Simulation summary

When Hf2TiCrN4 (space group #119) is calculated with SevenNet-0 (machine-learned potential), the shear modulus (VRH average) is 101.4 GPa, the aggregate Young's modulus Y (VRH) is 271.9 GPa, the elastic constant C11 is 482.9 GPa, the elastic constant C12 is 192.9 GPa, the elastic constant C13 is 163.3 GPa and the elastic constant C33 is 542.8 GPa.
When Ta8Ni (space group #139) is calculated with r2SCAN, the cell parameter a is 9.581 Å, the unit-cell edge length c is 3.377 Å, the density is 16.14 g/cm3, the average nearest-neighbor distance is 2.791 Å and the shortest interatomic contact is 2.782 Å.
We ran SG4 on the (10-10) surface of CaBi (space group #194) (8.4 Å slab) (remark: doubtful: it includes the strain energy of another functional's geometry) and found that its E_surf is 0.53 J/m².
We ran PET-MAD-S 1.6 (machine-learned potential) on F replacing N (site 1 of 5) in Ta5WCN5 (space group #6) (1/10 substitution) and found that its substitutional energy is 0.96 eV.
When the (010) surface of Ti4MoBi (space group #12) (5.1 Å slab) is calculated with r2SCAN, the density of states within about 0.2 eV of the Fermi energy is 1.073 states/eV per atom.
When Sb substituting for Zn (site 4 of 5) in MgHg2Zn5S8 (space group P3m1) (1 in 15) is calculated with TPSSh, the theoretical widest DOS gap near the Fermi level E_F is 0.864 eV, the net spin magnetization integrated over the cell is 1 μB and the maximum site-projected spin moment is 0.427 μB.
We ran mBJ on F replacing O (site 1 of 7) in Al2Ti2GeO9 (space group #12) (1/18 substitution) and found that its net spin magnetization integrated over the cell is 1 μB and its maximum site-projected spin moment is 0.501 μB.
When Ra replacing Ba (site 1 of 3) in Ba5Sb4 (space group #14) (1/20 substitution) is calculated with PBEsol, the substitutional energy is 0.34 eV.
When the (0001) surface of VSn2 (space group #180) (9.7 Å slab) is calculated with HSE12, the magnetization M is 0.80 μB/atom.
We ran PBEsol on K3Ag3As2 (space group #166) and found that its directionally averaged hole effective mass (harmonic mean) is 0.492 m_e, its shear modulus (VRH average) is 12.02 GPa, its aggregate Young's modulus Y (VRH) is 31.36 GPa, its elastic constant C11 is 46.42 GPa, its elastic constant C12 is 13.66 GPa and its elastic constant C13 is 17.69 GPa.
We ran r2SCAN on Ni replacing Co in MgLa4Co (space group #216) (1/4 substitution) and found that its cell parameter a is 14.21 Å, its average of the 6 shortest interatomic distances from the doping site is 2.953 Å and its relative variation of the volume per atom is 0.669 %.
We ran r2SCAN+rVV10 on the (101) surface of Hf4IrAs (space group P4/mcc) (6.3 Å film) (remark: doubtful: the differences between the cells may be largely numerical noise or rounding) and found that its E_vac − E_F is 3.86 eV.